Calculations on rutile-phase TiO2 containing 1 Mg in place of Ti and 1 vacant O site per 8 formula units (film orientation: (101), in-plane lattice: clamped to MoO2, space group: P1, configuration: lowest in energy found, axes: ideal rutile cell) with r²SCAN+rVV10 (remark: not checked against measurements; for one orientation of the dopants) yield a lattice constant a of 4.620 angstrom, a lattice constant b of 4.849 angstrom, a c lattice parameter of 2.951 angstrom, a formula unit volume Vfu of 33.00 Å³ and a maximum lattice angle deviation from 90° of 2.5 deg.
Calculations on the etch step (*O)(*Si)(*SiH)SiH + H2O2(g) → (*O)(*SiH)SiH(OH) + *Si(OH) (H2O2 breaking the Si-Si back bond; O inserted in one of its back bonds) on H-terminated Si(100)-(2×1), one H per dimer atom (1.18 nm² supercell) with HSE06-D3(BJ)//r²SCAN+rVV10 (remark: not checked against measurements) yield an energy of reaction, separated reactants to product of -4.83 eV.
Calculations on boron incorporated on the antimony sublattice in tellurantimony (antimony tritelluride) with HSE06 yield a B–Te nearest-neighbour bond length for charge 0 of 2.17 angstrom and an off-center displacement of B (charge state 0) of 1.28 angstrom.
With r2SCAN, we obtain for an O atom (bonded to 2 Ga and 1 Zn; 2.62 Å from the defect) at interstitial H (charge -1; as a hydroxyl; nearest metals Zn at 2.4 Å, Ga at 2.4 Å, Zn at 2.4 Å, Zn at 2.7 Å and Zn at 2.7 Å) in amorphous Ga-Zn oxide (Ga:Zn = 1:2) (remark: not checked against measurements; a learned potential made the glass; metals trap two of the electrons, and in HSE06 such forms are almost never as stable as charge +1; without the cell's charged background, about 0.2 eV higher per unit of positive charge; with the core hole its sign may differ) an O 1s binding energy shift in the initial-state approximation, relative to the O mean in the pristine film of 0.09 eV and an O 1s binding energy shift in the initial-state approximation, relative to the same atom without the defect of 0.39 eV.
Calculations on an O atom (bonded to 1 Ga and 3 Zn at 1.90 to 2.09 Å) in amorphous In-Ga-Zn-O (In:Ga:Zn = 1:3:6) (no defects, quench #4) with r²SCAN with semicore states (remark: such values missed their lab check; a learned potential made the glass) yield a C_Q (e²qQ/h) of ¹⁷O of -1.98 MHz.
Calculations on adsorbed CH3NH on Ni/Si-terminated NiSi(111) with rev-vdW-DF2 yield a nearest-neighbour N_ads–Si_surf distance of 1.72 angstrom, an intra-adsorbate C–H bond length of 1.10 angstrom, an intra-adsorbate C–N bond length of 1.46 angstrom and an intra-adsorbate N–H bond length of 1.02 angstrom.
Calculations on the loss of Br⁻ from GeBr2 on gas-phase electron attachment to leave neutral GeBr with PBE0-D3(BJ)//ωB97X-D3(BJ) (remark: not checked against measurements) yield a 0 K thermochemical limit for the reaction of 0.20 eV.
With HSE06, we obtain for interstitial N next to interstitial N in monoclinic HfO2 [P21/c] (in its lowest form at each charge) (remark: not checked against measurements) a lowest eigenvalue of the elastic dipole tensor in charge state 0 (positive for lattice expansion) of 9.8 eV, a second-largest principal component of the elastic dipole tensor for charge state 0 (positive if the defect expands the lattice) of 15.4 eV and a largest principal value of the elastic dipole tensor in charge state 0 (positive for lattice expansion) of 18.0 eV.